Calculated properties

At the rev-vdW-DF2 level, solid Fe(C5H4F)2 (C5H4F has SMILES Fc1cc[cH-]c1) (molecular solid crystallizing in P21/c, primitive cell containing 4 formula units) (remark: this method missed its lab check on differences between like compounds) shows a change in zero-point energy on sublimation of -3.8 kJ/mol.
According to rev-vdW-DF2, solid Os(C6H8)(C6H6) (C6H8 has SMILES C1=CCCC=C1) (molecular crystal, space group P212121, 4 formula units per primitive cell, hypothetical packing copied from the Ru analogue) (remark: this method missed its lab check on differences between like compounds) has a change in zero-point energy on sublimation of -3.6 kJ/mol.